- BaMgAg2In [I-4m2], Sr substituting for Ba, 1 in 5: HLE17 density of electronic states g(E) within roughly 0.4 eV on either side of the Fermi level 0.558 states/eV per atom
- Fe4Pt3Pd2 [C2/m]: MACE-MPA-0 (machine-learned potential) formation energy per atom -0.2 eV per atom
- orthorhombic Mg2OS [Pmmn], P substitutional on S (P_S), 1 in 8: TASK total spin moment per cell 0.985 μ_B, highest spin magnetic moment among all atomic sites 0.315 μ_B
- Hf3Zr6Ti3Fe2Se4 [P31m]: PET-OMat-S (machine-learned potential) formation energy per atom -0.6 eV per atom
- Ti3Ge [Pm-3n], Ga substituting for Ge, 1 in 8: DFT-PBEsol substitutional energy 0.5 eV
- Ni3TeO6-type Mn2FeWO6, neutral antisite Mn on the W sublattice (Mn_W), 40-atom cell, from the pure elements: DFT-r2SCAN (remark: doubtful: the reference from which the result counts may be unsound) E_f 0.1 eV
- monoclinic BaTeSe2 [C2/c], neutral antisite Te on the Se sublattice (Te_Se), 32-atom cell: DFT-HSE06 calculated largest spacing between adjacent energy levels near the Fermi level 0.847 eV, calculated gap between the highest occupied and lowest unoccupied levels 0.847 eV
- scheelite-type barium tungsten oxide, Re substitutional on W (Re_W), 1 in 4: mBEEF (remark: doubtful: it includes the strain energy of another functional's geometry) substitutional energy 3.7 eV
- tetragonal InGaAsSb(110) surface [P4mm], 8.1 Å film: DFT (LDA) surface energy σ 0.4 J/m^2
- Ni6In2BiSb [P-6m2], neutral Ni vacancy (next to 2 In, 6 Ni and 3 Sb), 30-atom cell: MS0 density of electronic states g(E) within roughly 0.4 eV on either side of the Fermi level 0.559 states/eV per atom
- monoclinic Ba8Pt3Pd2(110) surface [C2/m], 15.3 Å film: PET-OMAD-S (machine-learned potential) surface energy σ 0.3 J/m^2
- Cs2GeSe3 [C2/m], Sb substituting for Se (site 1 of 3), 1 in 18: BEEF-vdW total spin moment per cell 1 μ_B, highest spin magnetic moment among all atomic sites 0.286 μ_B
- Sn2Zr3Se8 [C2/m]: DFT-PBEsol lattice parameter a 14.40 Å, b-axis lattice constant 7.612 Å, length of lattice vector c 6.684 Å
- A15 V3Al, As substitutional on Al (As_Al), 25% As: DFT-PBEsol lattice parameter a 4.734 Å, mean dopant-site bond length (CN = 12) 2.607 Å, change in average atomic volume -1.099 %
- MnSbS2Cl [Pnma], Se substituting for S (5-fold site), 1 in 16: DFT-HSE06 (remark: not the ground state) calculated largest spacing between adjacent energy levels near the Fermi level 2.106 eV, calculated gap between the highest occupied and lowest unoccupied levels 2.106 eV, total spin moment per cell 40 μ_B, highest spin magnetic moment among all atomic sites 4.570 μ_B
- tetragonal LiBaBi(100) surface [P4/nmm], 7.5 Å film: WC (remark: doubtful: it includes the strain energy of another functional's geometry) surface energy σ 0.7 J/m^2